Q: What does r²SCAN give for ordered Rb₀.₅Li₀.₅F (C2/c)?
A: The Rb rms displacement from equilibrium along a, ⟨u_a²⟩^(1/2), at 298 K is 0.139 angstrom, the √⟨u_b²⟩ of Rb at 298 K is 0.139 angstrom, the Rb c-axis RMS displacement at 298 K is 0.131 angstrom, the Li rms displacement from equilibrium along a, ⟨u_a²⟩^(1/2), at 298 K is 0.123 angstrom, the √⟨u_b²⟩ of Li at 298 K is 0.132 angstrom and the Li c-axis RMS displacement at 298 K is 0.118 angstrom.

Q: What does r²SCAN give for HfPdAs (P-62m)?
A: The Hf c-axis RMS displacement at 298 K is 0.072 angstrom, the r.m.s. amplitude of thermal vibration of Hf transverse to the c-axis at T = 298 K is 0.089 angstrom, the Pd c-axis RMS displacement at 298 K is 0.100 angstrom, the r.m.s. amplitude of thermal vibration of Pd transverse to the c-axis at T = 298 K is 0.089 angstrom, the As c-axis RMS displacement at 298 K is 0.078 angstrom and the r.m.s. amplitude of thermal vibration of As transverse to the c-axis at T = 298 K is 0.080 angstrom.

Q: What does r²SCAN give for Ruddlesden–Popper Li₂SrTa₂O₇ (Cmcm)?
A: The Li rms displacement from equilibrium along a, ⟨u_a²⟩^(1/2), at 298 K is 0.132 angstrom, the √⟨u_b²⟩ of Li at 298 K is 0.118 angstrom, the Li c-axis RMS displacement at 298 K is 0.112 angstrom, the Sr rms displacement from equilibrium along a, ⟨u_a²⟩^(1/2), at 298 K is 0.086 angstrom, the √⟨u_b²⟩ of Sr at 298 K is 0.076 angstrom and the Sr c-axis RMS displacement at 298 K is 0.081 angstrom.

Q: What does r²SCAN give for Bi₂IrO₆ (Pc)?
A: The O rms displacement from equilibrium along a, ⟨u_a²⟩^(1/2), at 298 K is 0.096 angstrom, the √⟨u_b²⟩ of O at 298 K is 0.087 angstrom and the O c-axis RMS displacement at 298 K is 0.092 angstrom.

Task: estimate the r²SCAN result for ZnAlAsSe (R3m).
Answer: Se c-axis RMS displacement at 298 K 0.086 angstrom and r.m.s. amplitude of thermal vibration of Se transverse to the c-axis at T = 298 K 0.095 angstrom

Q: What does r2SCAN+rVV10 give for BaTbAgTe3 (Cmcm)?
A: The Ag rms displacement from equilibrium along a, ⟨u_a²⟩^(1/2), at 298 K is 0.144 angstrom, the √⟨u_b²⟩ of Ag at 298 K is 0.136 angstrom, the Ag c-axis RMS displacement at 298 K is 0.135 angstrom, the Ba rms displacement from equilibrium along a, ⟨u_a²⟩^(1/2), at 298 K is 0.100 angstrom, the √⟨u_b²⟩ of Ba at 298 K is 0.122 angstrom and the Ba c-axis RMS displacement at 298 K is 0.141 angstrom.

Task: estimate the r2SCAN+rVV10 result for Rb₂Si₂S₅ (C2/c).
Answer: Rb rms displacement from equilibrium along a, ⟨u_a²⟩^(1/2), at 298 K 0.177 angstrom, √⟨u_b²⟩ of Rb at 298 K 0.178 angstrom, Rb c-axis RMS displacement at 298 K 0.162 angstrom, Si rms displacement from equilibrium along a, ⟨u_a²⟩^(1/2), at 298 K 0.129 angstrom, √⟨u_b²⟩ of Si at 298 K 0.127 angstrom and Si c-axis RMS displacement at 298 K 0.130 angstrom

Q: What does r2SCAN+U give for AlMoO₃ (P2₁/m)?
A: The Al rms displacement from equilibrium along a, ⟨u_a²⟩^(1/2), at 298 K is 0.061 angstrom, the √⟨u_b²⟩ of Al at 298 K is 0.061 angstrom, the Al c-axis RMS displacement at 298 K is 0.066 angstrom, the Mo rms displacement from equilibrium along a, ⟨u_a²⟩^(1/2), at 298 K is 0.061 angstrom, the √⟨u_b²⟩ of Mo at 298 K is 0.055 angstrom and the Mo c-axis RMS displacement at 298 K is 0.066 angstrom.

Q: What does r2SCAN+U+rVV10 give for dimolybdenum pentoxide (Pmmn)?
A: The Mo rms displacement from equilibrium along a, ⟨u_a²⟩^(1/2), at 298 K is 0.058 angstrom, the √⟨u_b²⟩ of Mo at 298 K is 0.058 angstrom, the Mo c-axis RMS displacement at 298 K is 0.069 angstrom, the O rms displacement from equilibrium along a, ⟨u_a²⟩^(1/2), at 298 K is 0.095 angstrom, the √⟨u_b²⟩ of O at 298 K is 0.087 angstrom and the O c-axis RMS displacement at 298 K is 0.092 angstrom.

Q: What does r²SCAN give for CaSF (Cmce)?
A: The Ca rms displacement from equilibrium along a, ⟨u_a²⟩^(1/2), at 298 K is 0.093 angstrom, the √⟨u_b²⟩ of Ca at 298 K is 0.090 angstrom, the Ca c-axis RMS displacement at 298 K is 0.090 angstrom, the S rms displacement from equilibrium along a, ⟨u_a²⟩^(1/2), at 298 K is 0.101 angstrom, the √⟨u_b²⟩ of S at 298 K is 0.093 angstrom and the S c-axis RMS displacement at 298 K is 0.094 angstrom.

Task: estimate the r²SCAN result for Ca2RhTiO6 (P21/c).
Answer: Ca rms displacement from equilibrium along a, ⟨u_a²⟩^(1/2), at 298 K 0.082 angstrom, √⟨u_b²⟩ of Ca at 298 K 0.081 angstrom, Ca c-axis RMS displacement at 298 K 0.083 angstrom, Rh rms displacement from equilibrium along a, ⟨u_a²⟩^(1/2), at 298 K 0.050 angstrom, √⟨u_b²⟩ of Rh at 298 K 0.049 angstrom and Rh c-axis RMS displacement at 298 K 0.049 angstrom

Q: What does r²SCAN give for La(CN2)Br (P21/m)?
A: The La rms displacement from equilibrium along a, ⟨u_a²⟩^(1/2), at 298 K is 0.083 angstrom, the √⟨u_b²⟩ of La at 298 K is 0.076 angstrom, the La c-axis RMS displacement at 298 K is 0.084 angstrom, the C rms displacement from equilibrium along a, ⟨u_a²⟩^(1/2), at 298 K is 0.076 angstrom, the √⟨u_b²⟩ of C at 298 K is 0.091 angstrom and the C c-axis RMS displacement at 298 K is 0.090 angstrom.

Q: What does r²SCAN give for LaRh(BO₃)₂ (R3̄)?
A: The La c-axis RMS displacement at 298 K is 0.075 angstrom, the r.m.s. amplitude of thermal vibration of La transverse to the c-axis at T = 298 K is 0.093 angstrom, the Rh c-axis RMS displacement at 298 K is 0.072 angstrom, the r.m.s. amplitude of thermal vibration of Rh transverse to the c-axis at T = 298 K is 0.060 angstrom, the B c-axis RMS displacement at 298 K is 0.084 angstrom and the r.m.s. amplitude of thermal vibration of B transverse to the c-axis at T = 298 K is 0.075 angstrom.

Task: estimate the r²SCAN result for TiSn₃O₈ (Immm).
Answer: O rms displacement from equilibrium along a, ⟨u_a²⟩^(1/2), at 298 K 0.064 angstrom, √⟨u_b²⟩ of O at 298 K 0.076 angstrom and O c-axis RMS displacement at 298 K 0.078 angstrom

Q: What does r2SCAN+rVV10 give for BaCuAsS₄ (I4̄)?
A: The Ba c-axis RMS displacement at 298 K is 0.154 angstrom, the r.m.s. amplitude of thermal vibration of Ba transverse to the c-axis at T = 298 K is 0.121 angstrom, the Cu c-axis RMS displacement at 298 K is 0.149 angstrom, the r.m.s. amplitude of thermal vibration of Cu transverse to the c-axis at T = 298 K is 0.132 angstrom, the As c-axis RMS displacement at 298 K is 0.125 angstrom and the r.m.s. amplitude of thermal vibration of As transverse to the c-axis at T = 298 K is 0.111 angstrom.

Task: estimate the r2SCAN+rVV10 result for stannite-type Cu₂HgSiTe₄.
Answer: Cu c-axis RMS displacement at 298 K 0.138 angstrom, r.m.s. amplitude of thermal vibration of Cu transverse to the c-axis at T = 298 K 0.131 angstrom, Hg c-axis RMS displacement at 298 K 0.153 angstrom, r.m.s. amplitude of thermal vibration of Hg transverse to the c-axis at T = 298 K 0.148 angstrom, Si c-axis RMS displacement at 298 K 0.099 angstrom and r.m.s. amplitude of thermal vibration of Si transverse to the c-axis at T = 298 K 0.102 angstrom

Q: What does r2SCAN+U give for CaMn₂SnO₆ (R3)?
A: The Ca c-axis RMS displacement at 298 K is 0.082 angstrom, the r.m.s. amplitude of thermal vibration of Ca transverse to the c-axis at T = 298 K is 0.078 angstrom, the Mn c-axis RMS displacement at 298 K is 0.070 angstrom, the r.m.s. amplitude of thermal vibration of Mn transverse to the c-axis at T = 298 K is 0.065 angstrom, the Sn c-axis RMS displacement at 298 K is 0.065 angstrom and the r.m.s. amplitude of thermal vibration of Sn transverse to the c-axis at T = 298 K is 0.058 angstrom.

Q: What does r2SCAN+U give for LiCrMo2O8 (P-1)?
A: The Li rms displacement from equilibrium along a, ⟨u_a²⟩^(1/2), at 298 K is 0.120 angstrom, the √⟨u_b²⟩ of Li at 298 K is 0.145 angstrom, the Li c-axis RMS displacement at 298 K is 0.160 angstrom, the Cr rms displacement from equilibrium along a, ⟨u_a²⟩^(1/2), at 298 K is 0.068 angstrom, the √⟨u_b²⟩ of Cr at 298 K is 0.069 angstrom and the Cr c-axis RMS displacement at 298 K is 0.076 angstrom.

Q: What does r2SCAN+U give for triclinic perovskite bismuth nickel oxide?
A: The O rms displacement from equilibrium along a, ⟨u_a²⟩^(1/2), at 298 K is 0.078 angstrom, the √⟨u_b²⟩ of O at 298 K is 0.080 angstrom and the O c-axis RMS displacement at 298 K is 0.081 angstrom.

Q: What does r2SCAN+U give for SrMn(SeO₄)₂ (R3̄)?
A: The Sr c-axis RMS displacement at 298 K is 0.134 angstrom, the r.m.s. amplitude of thermal vibration of Sr transverse to the c-axis at T = 298 K is 0.129 angstrom, the Mn c-axis RMS displacement at 298 K is 0.105 angstrom, the r.m.s. amplitude of thermal vibration of Mn transverse to the c-axis at T = 298 K is 0.097 angstrom, the Se c-axis RMS displacement at 298 K is 0.094 angstrom and the r.m.s. amplitude of thermal vibration of Se transverse to the c-axis at T = 298 K is 0.085 angstrom.

Q: What does r²SCAN give for AgCrHfS4 (Cm)?
A: The Ag rms displacement from equilibrium along a, ⟨u_a²⟩^(1/2), at 298 K is 0.154 angstrom, the √⟨u_b²⟩ of Ag at 298 K is 0.291 angstrom, the Ag c-axis RMS displacement at 298 K is 0.184 angstrom, the Cr rms displacement from equilibrium along a, ⟨u_a²⟩^(1/2), at 298 K is 0.094 angstrom, the √⟨u_b²⟩ of Cr at 298 K is 0.081 angstrom and the Cr c-axis RMS displacement at 298 K is 0.083 angstrom.

Q: What does r2SCAN+U give for monocalcium ferrite (Cmcm)?
A: The O rms displacement from equilibrium along a, ⟨u_a²⟩^(1/2), at 298 K is 0.072 angstrom, the √⟨u_b²⟩ of O at 298 K is 0.074 angstrom and the O c-axis RMS displacement at 298 K is 0.072 angstrom.

Q: What does r²SCAN give for Na₄Sn₂Si₃O₁₂ (R3̄c)?
A: The Na c-axis RMS displacement at 298 K is 0.179 angstrom, the r.m.s. amplitude of thermal vibration of Na transverse to the c-axis at T = 298 K is 0.121 angstrom, the Sn c-axis RMS displacement at 298 K is 0.058 angstrom, the r.m.s. amplitude of thermal vibration of Sn transverse to the c-axis at T = 298 K is 0.060 angstrom, the Si c-axis RMS displacement at 298 K is 0.073 angstrom and the r.m.s. amplitude of thermal vibration of Si transverse to the c-axis at T = 298 K is 0.060 angstrom.

Q: What does r2SCAN+rVV10 give for PbCl2-type europous chloride?
A: The Eu rms displacement from equilibrium along a, ⟨u_a²⟩^(1/2), at 298 K is 0.120 angstrom, the √⟨u_b²⟩ of Eu at 298 K is 0.119 angstrom, the Eu c-axis RMS displacement at 298 K is 0.121 angstrom, the Cl rms displacement from equilibrium along a, ⟨u_a²⟩^(1/2), at 298 K is 0.121 angstrom, the √⟨u_b²⟩ of Cl at 298 K is 0.128 angstrom and the Cl c-axis RMS displacement at 298 K is 0.122 angstrom.